DFT results

1. amorphous InGaZnO4 generated with a cooling rate of 270 K/ps, O atom (bonded to 3 Ga at 1.86 to 1.91 Å), defect-free, melt-quenched sample 2: r2SCAN with semicore states (remark: such values missed their lab check; a learned potential made the glass) electric quadrupole coupling constant C_Q of the O-17 nucleus 5.31 MHz